DFT-PBEsol gives delta′-niobium nitride (starting from the NiAs-type structure) a DOS at the Fermi level of 0.315 states/eV per atom and a Fermi-surface average of vF of 4.354 10⁵ m/s.
DFT-PBE gives cubic Ta-Mo-In compound Ta2MoIn (space group Fm-3m, no. 225) a DOS at the Fermi level of 1.601 states/eV per atom and a Fermi-surface average of vF of 2.171 10⁵ m/s.
DFT-PBE gives orthorhombic gadolinium cerium oxide (Gd3CeO4) (space group Amm2, no. 38) a DOS at the Fermi level of 0.869 states/eV per atom, a spin polarization ratio near the Fermi energy of -19.52 % and a largest single-site spin moment (m_max) of 6.832 μB.
DFT-PBEsol predicts that orthorhombic Co-Fe compound CoFe (space group Cmm2, no. 35) has a DOS at the Fermi level of 1.045 states/eV per atom, a spin polarization ratio near the Fermi energy of -64.49 % and a largest single-site spin moment (m_max) of 2.517 μB. Experiment gives CoFe (ordered CsCl type, Pm-3m) an ordered moment of 3.05 μB (for Fe, approximate).
DFT-PBE predicts that trigonal Fe4SeTe3 (space group P3m1, no. 156) (lattice fixed to that of Mn4SeTe3) has a DOS at the Fermi level of 1.249 states/eV per atom and a largest single-site spin moment (m_max) of 3.067 μB.
DFT (LDA) predicts that AuAgSn2 (space group Imm2) (on the lattice of AuCuSn2) has a DOS at the Fermi level of 0.284 states/eV per atom.
DFT-PBE gives trigonal Si2GeC (space group P3m1, no. 156) a DOS at the Fermi level of 0.257 states/eV per atom and a Fermi-surface average of vF of 5.135 10⁵ m/s.
DFT-PBEsol predicts that theta-tantalum nitride (ε_biax = +2.4% in the (0001) plane, all other strains zero) has a DOS at the Fermi level of 0.036 states/eV per atom, an elastic strain energy of 31.99 meV per atom and an average in-plane stress (σxx + σyy)/2 (tensile > 0) of 19.01 GPa.